r²SCAN run on rhombohedral HfMgN2 (10-17) surface (space group R-3m, rhombohedral), half a plane of Mg termination above N, from the bulk band edges finished: ionization potential = 3.82 eV
HSE06 run on pyrochlore holmium stannate (110) surface, half a plane of O termination above half a plane of HoSn, half a plane of O and HoSnO3, from the bulk band edges (remark: 4f levels left out) finished: ionization potential = 7.15 eV
r²SCAN run on cubic calcium fluoride (331) surface, F termination above Ca, from the bulk band edges finished: ionization potential = 7.94 eV [experiment: CaF2 (Fm-3m): ionisation energy 11.96 eV (printed as work function, counted from valence band top)]
r²SCAN run on tetragonal Bi2Ni2ZrMg (001) surface (space group I-42d, tetragonal), 2 Ni termination above MgZrBi2, from the bulk band edges finished: ionization potential = 3.68 eV